{"formula": "tetragonal Ni2HfGe2", "sg": "I4/mmm, no. 139", "xc": "SevenNet-0 (machine-learned potential)", "elastic stiffness coefficient c44 [GPa]": 31.20, "polycrystalline Poisson's ratio ν (Hill average)": 0.424, "longitudinal wave velocity of the polycrystalline aggregate [km/s]": 4.436, "transverse acoustic velocity v_T in polycrystalline form [km/s]": 1.611, "Θ_D (elastic) [K]": 222.0}